Simulation summary

Ga replacing Si near the interface of Si3N4 on the polar Al0.25Ga0.75N surfaces, 4.0 Å inside a-Si3N4, from interface 1, the metal face (0001) of Al0.25Ga0.75N against Si3N4, at a 4-fold N-coordinated site / TASK (remark: one site in one model; shallow levels aren't counted; its rebonding leaves an atom further out short of a bond) / preferred charge state in the p-type limit (Fermi level at the Al0.25Ga0.75N VBM): 1 e / equilibrium charge state with EF at the conduction band edge of Al0.25Ga0.75N: -1 e
near-interface V_N–H defect in the Al2O3/Al0.25Ga0.75N(0001) stack, 1.5 Å from the Al2O3/Ga-face Al0.25Ga0.75N(0001) interface (interface 1), on the Al0.25Ga0.75N side / TASK (remark: one site in one model; shallow levels aren't counted; the passivant doesn't stay bonded at the defect; includes a wider rearrangement of the stack; its depth differs with its charge) / preferred charge state in the p-type limit (Fermi level at the Al0.25Ga0.75N VBM): 4 e / equilibrium charge state with EF at the conduction band edge of Al0.25Ga0.75N: -2 e